Calculated properties

| crystal | space group | case | functional | remark | result |
|---|---|---|---|---|---|
| MgZrRuAu | P4mm | - | TM | - | formation energy -0.42 eV per atom |
| SbPO4 | Cmcm | - | PBEsol | doubtful | hole mass (harmonic mean over directions) 0.645 m_e |
| Cd3In2GaP3Se3 | Cm | (010) plane strained biaxially by +1.6% | DD-r²SCANH | - | theoretical smallest direct gap 1.416 eV |
| LiScBr4 | P2/m | - | r²SCAN+D3(BJ) | doubtful | mean electron effective mass 1.28 electron masses |